Calculated properties

When HfWMo2N4 in P2/m, monoclinic ((100)-plane biaxial strain: +1.5%) is calculated with DFT (PBE), the N(E) within ~0.2 eV of E_F is 0.454 states/eV per atom, the strain energy per atom is 9.809 meV atom⁻¹ and the average in-plane stress (σ_xx + σ_yy)/2 (tensile > 0) is 9.936 GPa.
When Zr3Ge3N8 in R-3m, rhombohedral is calculated with PET-OMat-S (machine-learned potential), the lowest zone-centre optic mode frequency (negative when imaginary) is 88.36 cm^-1.
We ran rev-vdW-DF2 on Sn2Ta2TiSe10 in P3m1, trigonal and found that its mass per unit volume is 6.750 g/cm^3, its ⟨d_NN⟩ is 2.646 Å, its cell parameter a is 3.645 Å and its mean bond length between the Sn site and its 6 nearest neighbours is 2.688 Å.
We ran r2SCAN meta-GGA on NaBiHf2O6 in Fm-3m, cubic (remark: doubtful) and found that its electron effective mass m* is 0.28 mₑ.
We ran DFT-LDA on ZrSe2 (zirconium(IV) selenide) in P-3m1, trigonal and found that its lowest zone-centre optic mode frequency (negative when imaginary) is 121.4 cm^-1.
We ran DFT (PBEsol) on Zn2GeSiN4 in Pc, monoclinic ((001)-plane biaxial strain: +1.5%) and found that its electron effective mass m* is 0.25 mₑ.
We ran PET-OMAD-S (machine-learned potential) on a two-dimensional crystal of FeSe (iron monoselenide) (in-plane strain: -2%, biaxial) (remark: without LO-TO splitting) and found that its highest optical phonon frequency at Γ is 362 cm^-1.
When Ge4S2SeTe in Pm is calculated with DFT-LDA, the V/N is 21.3 Å^3/atom.
We ran DFT-LDA on a two-dimensional crystal of TiBr2 (titanium(II) bromide) (uniaxially strained by +1.2% along a shortest lattice vector) and found that its calculated E_g (direct) is 0.314 eV.
We ran DFT (PBE) on SnSi5Ge6 in Cm, monoclinic (+1.2% uniaxial strain parallel to [100]) and found that its strain energy per atom is 1.337 meV atom⁻¹ and its tension-positive uniaxial stress is 1.594 GPa.
We ran SevenNet-l3i5 (machine-learned potential) on CoNi3Si8 in Imma, orthorhombic and found that its relative energy vs. P4/mmm ordering is 2.467 meV atom⁻¹.
We ran PET-OMat-S (machine-learned potential) on HfZrS4 in Pc, monoclinic and found that its V/N is 20.1 Å^3/atom.
We ran DFT (PBEsol) on NaLaTi2O6 (sodium lanthanum titanate) in I-42m, tetragonal (shear strain of +4.5% between the [110] and [001] directions) and found that its electron effective mass m* is 0.77 mₑ.
We ran SevenNet-l3i5 (machine-learned potential) on NbRu3O8 in Cmmm, orthorhombic (+2% biaxial strain parallel to (100), zero out-of-plane strain) and found that its strain energy per atom is 15.17 meV atom⁻¹ and its average in-plane stress (σ_xx + σ_yy)/2 (tensile > 0) is 10.05 GPa.
As measured, unstrained AgBr (Fm-3m) has a band gap of 2.68 eV (indirect). We ran HSE06 hybrid DFT on rocksalt silver monobromide in Fm-3m, cubic ((111)-plane biaxial strain: -0.5%) and found that its calculated band-gap energy is 2.01 eV.
We ran DFT (PBE) on Nb3TaCo12 in P4/mmm and found that its calculated band-gap energy is 0.00 eV.
We ran DFT (PBE) on pyrophanite (MnTiO3) in R-3 (-4.5% biaxial strain in the (0001) plane, other dimensions held) and found that its total magnetic moment per atom is 0.00 Bohr magnetons per atom.
We ran PET-OMat-S (machine-learned potential) on CuFe7C2 in P4/mmm, tetragonal and found that its V/N is 10.7 Å^3/atom.
When Sc2In2AlN5 in R3m, rhombohedral is calculated with PET-OMat-S (machine-learned potential), the C44 is 102.4 GPa.
We ran r²SCAN+rVV10 on ZrMoN2 in P-6m2 (+0.75% biaxial strain in the (0001) plane) and found that its N(E) within ~0.2 eV of E_F is 0.222 states/eV per atom.
When chalcopyrite ZnSnP2 in I-42d (+1.5% uniaxial strain along [001]) is calculated with SevenNet-0 (machine-learned potential), the strain energy per atom is 0.888 meV atom⁻¹ and the tension-positive uniaxial stress is 0.816 GPa.
When IrCo3Si4 in R3, rhombohedral ((0001)-plane biaxial strain: -1%) is calculated with MACE-MPA-0 (machine-learned potential), the V/N is 11.3 Å^3/atom.
We ran AM05 on Hf8C3N3 in C2/m, monoclinic (remark: doubtful: it includes the strain energy of another functional's geometry) and found that its formation energy from the elements is -1.19 eV per atom.
We ran PET-OMat-S (machine-learned potential) on HfTi3O8 in C2/m, monoclinic ((001)-plane biaxial strain: +1.2%) and found that its V/N is 11.3 Å^3/atom.
We ran PBE+D3 on GaAl2P3 in P3m1, trigonal and found that its V/N is 20.5 Å^3/atom.
We ran DFT (PBE) on Sc2AlBiO6 in R3, rhombohedral ((0001)-plane biaxial strain: +1%) and found that its calculated band-gap energy is 2.66 eV.
When BaMo2As2 in I4/mmm, tetragonal (in the BaCr2As2 lattice) is calculated with r2SCAN meta-GGA, the calculated band-gap energy is 0.00 eV.
When CSi11 in Cm is calculated with PET-OMat-S (machine-learned potential), the V/N is 18.4 Å^3/atom.
We ran DFT (PBE) on Mg3Be3Zn2S8 in C2/m, monoclinic (under 2 GPa) and found that its electron effective mass m* is 0.58 mₑ.
When W2MoO9 in Cmmm, orthorhombic ((001)-plane biaxial strain: +0.8%) is calculated with DFT (PBEsol), the calculated E_g (direct) is 0.945 eV.
When BiNbO4 (bismuth orthoniobate) in Cmmm, orthorhombic is calculated with vdW-DF-cx, the direction-averaged hole mass m_h (harmonic mean) is 0.377 mₑ.
When Sr2HfSnO6 in I4/m is calculated with DFT (PBEsol), the V/N is 13.4 Å^3/atom.